Calculated properties

* Hf2Sb(001) surface (space group I4/mmm), 4.7-Å-thick slab: DFT (r2SCAN) theoretical energy band gap 0.00 eV
* NaAg3HfS4 (space group P-43m), neutral Ag on the S site (Ag(S)), 36-site supercell, all Δμ = 0 relative to the elemental phases: AM05 (remark: doubtful: it includes the strain energy of another functional's geometry) ΔEf 4.43 eV
* A15 V3Ir (space group Pm-3n), Pb-for-vanadium substitution (Pb(V)), site fraction 1/24: DFT (LDA) density of states within about 0.4 eV of the Fermi energy 0.865 states/eV per atom
* LaPtCu4 (space group P-6m2), Co substituting for Pt, 1 in 6: DFT-PBEsol energy of substitution 1.55 eV
* Ca3Au9Sn2 (space group C2/m): hybrid DFT (HSE06) theoretical energy band gap 0.00 eV
* Y3MnAl3Si2(10-10) surface (space group P-62m), 11.8-Å-thick slab: hybrid DFT (HSE06) (remark: not the ground state) magnetization M 0.36 μB per atom
* HfW3N2 (space group P4mm): PET-OMat-S (machine-learned potential) ΔEf -0.57 eV atom⁻¹
* Sc5CSe4 (space group I4/m), I-for-Se substitution (I(Se)), site fraction 1/12: DFT-PBEsol energy of substitution 2.14 eV